* Si-I, iron interstitial, charge +1, spin 3/2, about C3v symmetry, nucleus: Si with 4 Si at 2.35 to 2.36 Å, 4.56 Å from the atom with the most spin, mean of 3 alike: HSE06 hybrid DFT net spin on the atom (in its Voronoi cell) 0.005 electrons, net s spin on the atom (in its PAW sphere) 0.001 electrons, net p spin on the atom (in its PAW sphere) 0.003 electrons